Simulation summary

According to r2SCAN, interstitial F at the coincidence interface of Al3Sc(111) with N-terminated wurtzite AlN(000-1) (one solute atom per 1.16 nm², matched at 4:13 surface cells, rotated by 13.9°, AlN strained by 3.2% and 3.2%) (remark: not checked against measurements; an idealized interface, with no sites tried inside the AlN; the conductor would break within itself first; the fracture surfaces are metastable; includes a transfer of charge that parted faces wouldn't have) has an E$_{seg}$^FS, interstitial solute from bulk Al$_3$Sc to the AlN fracture surface (negative = bound) of -0.67 eV.